First-principles data

[harmonic transition-state theory on optB88-vdW//rev-vdW-DF2] CH3CH(CH3)OH(ads) → CH3C(CH3)OH(ads) + H(ads) on Mo(110) at a (CH3)3CN precoverage of 2.9 nm⁻², surface cell area 1.75 nm² (remark: the same calculation in rev-vdW-DF2 missed its lab check on clean surfaces' barriers; may be too fast, as any rise to the separated fragments isn't counted): decadic logarithm of the forward rate coefficient in s⁻¹ at 200 °C = -1.4, decadic logarithm of the forward rate coefficient in s⁻¹ at 300 °C = 0.9, decadic logarithm of the forward rate coefficient in s⁻¹ at 400 °C = 2.6, log10 of the probability of reaction per impinging gas molecule at 300 °C, provided the layer does not block it = -11.0
[HSE06 on r2SCAN geometries] amorphous In-Ga-Zn oxide (In:Ga:Zn = 3:2:1), H atom (neighbours Zn at 1.71 Å (which has 3 O), In at 1.86 Å (4 O); nearest O at 2.67 and 2.78 Å) at interstitial H (charge -1; as H on metal; nearest metals Zn at 1.7 Å, In at 1.8 Å, In at 2.6 Å, In at 3.3 Å and Ga at 3.7 Å) (remark: such values missed their lab check, which had only other elements; a learned potential made the glass; usually not the lowest form at this charge): ²H quadrupole coupling constant C_Q = 0.070 MHz, EFG asymmetry parameter η = 0.29
[ωB97X-D3(BJ)] the gas-phase oxygen transfer RhCl(PF3)2 + N2O → RhOCl(PF3)2 + N2 (remark: spin-contaminated): ΔS‡ (298 K, 1 bar, singlet path, vs. separated reactants) = -122.5 J/(mol K), ZPE contribution to ΔH‡ relative to the separated reactants on the singlet surface = -11.9 kJ mol⁻¹
[PBE0-D3(BJ)/SMD//B3LYP-D4] the aqueous cleavage of the Si-O bond of Si(SiH3)3-OH (a cluster model of silicon) by F⁻, 3 further explicit waters, etchant at 1 mol/L, associative path (remark: this method missed its lab check): free energy of the product complex with respect to the isolated reactants at 25 °C = 87.2 kJ mol⁻¹
[LDA] non-polar orthorhombic (Pbcn) HfO2 with Sc on 3.12% of the cation sites and H on 1.56% of the anion sites, stress-free, one quasi-random Hf31ScO63H cell (remark: not checked against measurements): shortest lattice parameter of the pseudocubic cell = 4.884 Å, b_pc (a_pc ≤ b_pc ≤ c_pc) = 5.146 Å, largest of the three pseudocubic cell lengths = 5.637 Å
[optB88-vdW//rev-vdW-DF2] the reaction CO* → C* + O* on Al/Co-terminated CoAl(110) precovered with 6.6 CO per nm², 0.91 nm² cell (remark: the same calculation in rev-vdW-DF2 missed its lab check on clean surfaces' barriers; the layer rearranges into a higher form than its reference, and a lower one may exist; any barrier to entering the layer is left out): apparent activation energy relative to the gas-phase reactant = 0.12 eV
[r2SCAN+rVV10 on rev-vdW-DF2 geometries] bare tetragonal SrTiO3(001), SrO-ended, ordered monolayer of the alcohol C18H38O (R-OH → RO* + H*, R = octadecyl, H* on a surface anion) (remark: not checked against measurements; a small difference, which magnifies errors): grafting energy per additional molecule between grafting densities of 3.30 and 4.95 nm⁻² (negative = favourable) = -2.7 eV
[DD-r2SCAN] cubic diamond (carbon), V_C-O_C pair, μ_tot(q = +2) = 0 μB, μ_tot(q = +1) = 1 μB (remark: may be a broken-symmetry spin state; such values missed their lab check): emission bandwidth at 0 K for electron capture by a center of charge +2 = 0.25 eV
[ωB97X-D3(BJ)] gaseous SeH(hmds)⁻, doublet, anion of: (bis(trimethylsilyl)amido)hydridoselenium: net Hirshfeld charge on the Se atom = -0.24 e, Hirshfeld charge q of the H atom bonded only to the central Se = 0.01 e, HPA charge on N(SiMe₃)₂ = -0.77 e, Hirshfeld ρ_s(Se) = 0.58, Hirshfeld spin population of the monatomic H ligand on the central Se = 0.01, Hirshfeld spin population on the bis(trimethylsilyl)amido ligand = 0.41
[r2SCAN] germanium (Ge) (Fd-3m, No. 227), Mn dopant on the Ge lattice site at the Shockley partial with 90° between its line and Burgers vector, Burgers vector 1/6⟨112⟩, line along ⟨110⟩, glide plane (111), core structure: glide set, with the single-period reconstruction, one defect per 16.1 Å of line (remark: this method missed its lab check in Si; the clean core has a lower form, which was corrected for): defect–dislocation interaction energy, attraction counted as positive, Fermi energy 0.02 eV above the valence band edge = 1.06 eV, defect–dislocation interaction energy, attraction counted as positive, Fermi energy 0.25 eV above the valence band edge = 1.09 eV
[binary-encounter-Bethe (BEB) theory on G0W0 levels//ωB97X-D3(BJ)] gaseous MnS, name: manganese monosulfide (remark: not checked against measurements): maximum total EI cross section = 9.32 Å², peak position of the electron-impact ionization cross section = 59 eV
[HISS] rutile SnO2 (P42/mnm), S on O's site, net spin 1 μB at charge +1 and 0 μB at charge 0 (remark: one charge is never the lowest (negative U); such values missed their lab check): emission bandwidth at 0 K for electron capture by a center of charge +1 = 0.46 eV, FWHM at 0 K of the luminescence from hole capture by a centre of charge 0 = 0.45 eV
[r2SCAN ΔSCF] magnesium monoxide (MgO), V_O-Sc_Mg pair, charge +1, atom: Mg with 5 O at 2.06 to 2.14 Å, 2.1 Å from the defect (remark: such values missed their lab check, which had only other elements; the frozen core may make Mg's shifts 10 to 20% too large): Mg 2p core-level shift (CLS) referenced to the ideal bulk crystal = 0.05 eV, Mg 2p initial-state CLS vs. defect-free bulk = 0.43 eV, final-state contribution to the Mg 2p core-level shift relative to the perfect crystal = -0.38 eV
[r2SCAN] Pd2Al3 (P-3m1, No. 164), self-supporting film (orientation (10-10), thickness 1.9 nm), 16 atomic planes, top and bottom surfaces terminated by aluminum (remark: this method missed its lab check on elements' work functions): workfunction ϕ = 4.04 eV
[DD-r2SCAN] wurtzite GaN (P63mc), Ge on Ga's site next to interstitial N, in its lowest form at each charge (remark: not checked against measurements): lowest principal value of the force dipole tensor at defect charge q = 0 (positive when it dilates the crystal) = 9.2 eV, median of the three elastic dipole tensor eigenvalues for the defect with charge 0 (positive when the crystal tends to expand) = 11.0 eV, maximum eigenvalue of the elastic dipole tensor P_ij for q = 0 (positive = expansive) = 21.9 eV
[r2SCAN+rVV10] ZnO(10-10) (wurtzite), fluorinated, 11.9 F per square nanometre, surface Zn atom (bonded to 3 O, and to Cl of the adsorbate; 2.6 Å below the adsorbate-free surface's top heavy atom) beside reacted TiCl4 (split into Cl3Ti (on F, O and Zn) and Cl (on Zn)), surface concentration Γ = 0.75 nm⁻² (remark: the surface is metastable, as it has a lower form; other products may be lower): minimum Zn–O bond length = 1.88 Å, longest Zn–O bond length = 1.97 Å, Zn(surface)-Cl(adsorbate) bond distance = 2.48 Å
[ωB97X-D3(BJ)] transition state of the gas-phase ligand exchange Rh(acac)(cod) + BCl3 → Rh(cod)Cl + BCl2OC(CH3)(CHC(CH3)(O)), singlet path, step 1 of 2; acac: acetylacetonate, cod: 1,5-cyclooctadiene: r_B–O (bond formed during the reaction) = 2.27 Å, Mayer bond order of the new B–O bond made by the reaction = 0.17
[r2SCAN on HSE06 geometries] zinc-blende GaP (F-43m), Cr on Ga's site, charge 0, spin 3/2, about C3v symmetry, nucleus: P with 4 Ga at 2.36 to 2.37 Å, 5.93 Å from the atom with the most spin, mean of 6 alike: N↑ − N↓ in the atom's Voronoi cell = -0.011 electrons
[r2SCAN ΔSCF on HSE06+D3(BJ) geometries] amorphous HfO2 on monolayer WSe2, O atom (bonded to 3 Hf at 1.99 to 2.17 Å; 0.2 Å from the defect's centre; 6.2 Å into the amorphous HfO2 from the interface) at an O vacancy (charge +2; 6.4 Å into the amorphous HfO2 from the interface) in a stack (remark: atoms' shifts narrowly missed their lab check; one small model of the interface; includes a wider rearrangement of the stack; an unsure alignment; atoms move off their sites; the defect has rebonded away from its first site): ΔE_B(O 1s) referenced to the average line position inside the a-HfO2 layer without the defect = 0.70 eV
[r2SCAN] gallium monoarsenide (GaAs), V_As-Si_As pair, μ_tot(q = +2) = 0 μB, μ_tot(q = +1) = 1 μB (remark: one charge is never the lowest (negative U); such values missed their lab check): emission bandwidth at 0 K for electron capture by a center of charge +2 = 0.11 eV
[HSE06-D3(BJ)//r2SCAN+rVV10] otherwise clean InAs(110) surface, reaction H* + H* → H2(g) (recombinative desorption) at two bonded surface atoms (In-H and As-H), 1.57 nm² surface cell (remark: r2SCAN+rVV10 missed its lab check on barriers): forward activation energy = 1.43 eV, ΔE‡_rev (adsorbed products) = 1.55 eV
[r2SCAN] monoclinic ZrO2 (P21/c) missing 1.56% of its O atoms, with the resulting vacancies uncompensated, clamping: polar-phase (001) plane at 0% biaxial strain, orientation: lowest in energy for this phase, cell: Zr32O63 (remark: not checked against measurements): energy relative to the polar orthorhombic Pca2_1 film = -38.4 meV per formula unit
[harmonic transition-state theory on r2SCAN+rVV10//rev-vdW-DF2] AlI3* → AlI2* + I* on Al/Sc-terminated Al3Sc(111) with 4.3 preadsorbed N(CH3)2 per nm², surface cell area 1.16 nm² (remark: the same calculation in rev-vdW-DF2 missed its lab check on clean surfaces' barriers; the layer rearranges into a higher form than its reference, and a lower one may exist; any barrier to entering the layer is left out; may be too fast, as any rise to the separated fragments isn't counted): log10 of the probability of reaction per impinging gas molecule at 300 °C, provided the layer does not block it = -5.2
[HSE06 on r2SCAN geometries] AlSb (F-43m) with 6.25% of the Al atoms replaced by C (1.1×10²¹ cm⁻³), neutral dopant repeated periodically, cell clamped at the dopant-free r2SCAN+rVV10 lattice, SO coupling ignored (remark: not checked against measurements): calculated average position of the spin-majority impurity-derived gap band with respect to the valence band top = 0.83 eV, calculated E_min − E_VBM for the majority-spin impurity band in the gap = 0.38 eV, calculated top of the spin-up (majority) in-gap impurity band, referenced to the valence band top = 0.93 eV, in-gap impurity band filling (majority spin) = 75 %, C character of the majority-spin in-gap impurity band = 16 %, degree of localisation of the majority-spin in-gap impurity band on the atoms neighbouring C = 49 %
[rev-vdW-DF2//r2SCAN+rVV10] Cu2O(111) (clean surface), etch step CF4(g) → CF3 (near the surface, with no covalent bond to it) + F (on 1 Cu), with the surface's Cu-Cu and Cu-Cu formed (CF4 breaking its C-F bond), 1.24 nm² surface cell (remark: not checked against measurements; the surface is metastable, as it has a lower form): activation barrier relative to the adsorbed reactants = 1.52 eV, energy of the transition state with respect to the infinitely separated reactants = 1.37 eV, activation energy of the reverse reaction = -0.09 eV, effective activation energy E_a,eff (greatest rise from any state to any later state) = 1.61 eV
[LDA] anatase polymorph of TiO2 with substitution of 1 Ti by Al and 1 O by F in every 16 formula units, lowest-energy config. found, stress = 0, SG Pm, ideal anatase axes a ≤ b (remark: the same calculation in r2SCAN+rVV10 missed its lab check): proportion of the ionic dielectric response along c arising from the soft phonon = 0.31
[DD-PBE0 on HSE06 geometries] aluminium nitride (AlN), Ti_Al-C_N pair, charge +1, spin 1/2, about C3v symmetry, nucleus: Al with 3 N at 1.87 to 1.89 Å and 1 C at 1.98 Å, 1.98 Å from the atom with the most spin, mean of 3 alike (remark: the isotropic part lacks core polarization): isotropic ²⁷Al HFCC = -20.1 MHz, ²⁷Al dipolar hyperfine coupling b (A_∥ = a_iso + 2b) = 2.18 MHz
[HSE06 on r2SCAN geometries] amorphous In-Ga-Zn oxide (In:Ga:Zn = 10:1:1), O atom (bonded to 4 In; 2.68 Å from the defect) at an O vacancy with one H 3.1 Å away (charge -1; as H on metal; the missing O was bonded to 4 In; the metals nearest to the vacant site are In at 1.7 Å, In at 1.9 Å, In at 2.2 Å, In at 3.1 Å and In at 3.7 Å) (remark: such values missed their lab check; a learned potential made the glass; it may ionize in a larger cell; metals trap two of the electrons, and in HSE06 such forms are almost never as stable as charge +1): C_Q(¹⁷O) = 1.54 MHz
[optB88-vdW//rev-vdW-DF2] incoming H atom adsorbed on Ir(111) with 5.8 N per nm² already on the surface, surface cell area 1.03 nm² (remark: the same calculation in rev-vdW-DF2 missed its lab check on clean surfaces): formation energy relative to H2(g) = -0.41 eV, coverage-induced change in adsorption energy from the clean surface (positive if weaker) = 0.06 eV
[HSE06] tetragonal lead(II) titanate (P4mm, No. 99), Mn_Pb center (remark: this method missed its lab check): maximum stable charge state = 1 e, lowest thermodynamically stable charge state = -1 e
[optB88-vdW//rev-vdW-DF2] dissociation of adsorbed Al(CH3CH(CH2)CH3)3Cl into adsorbed Al(CH3CH(CH2)CH3)3 and adsorbed Cl on Al/Cu-terminated η2-CuAl(001), indexed with b < c < a (remark: the same calculation in rev-vdW-DF2 missed its lab check): forward barrier E_a,fwd, referenced to the adsorbed reactant = 0.58 eV
[LAK ΔSCF on r2SCAN geometries] orthorhombic Hf0.5Zr0.5O2 between TiN(111) electrodes with 5.6 more O per nm², Hf atom (bonded to 6 O at 2.05 to 2.40 Å and 1 N at 2.09 Å; 2.1 Å from the defect's centre; 2.8 Å into the orthorhombic Hf0.5Zr0.5O2 from the electrode's outer plane that the polarization points towards) at an O vacancy (1.5 Å outside the electrode's outer plane that the polarization points towards) in a stack (remark: atoms' shifts narrowly missed their lab check; one small model of the interface; the oxide has a head-to-head domain wall; includes a wider rearrangement of the stack; atoms move off their sites; a final state screened by an electron from the metal, up to 1 eV under the poorly screened one; the oxide's binding energies are probably too high): Hf 4f binding energy relative to gas-phase HfF4 (solid referenced to the Fermi level, gas to the vacuum level) = -8.49 eV